Simulation summary

At the rev-vdW-DF2 level, SiHI2 adsorbed on Ni/Si-terminated NiSi(111) precovered with 6.9 Cl per nm² (1.16 nm² cell) (remark: this method missed its lab check on clean surfaces; an adsorbed state may be short-lived) shows an adsorption energy difference from the bare surface (positive if weaker) of 1.23 eV.
At the r²SCAN on an unrelaxed geometry taken from a crystal level, gaseous Ti2(hmds)2(C3H9NSi)2(NMe2)2 (C3H9NSi has SMILES C[Si](C)(C)[N-2]) (from the crystalline phase in C2/c with Z$_{prim}$ = 2) shows an E[S = 1] − E[S = 0] of 229 kJ/mol, an E[S = 2] − E[S = 0] of 569 kJ/mol and an E[S = 3] − E[S = 0] of 989 kJ/mol.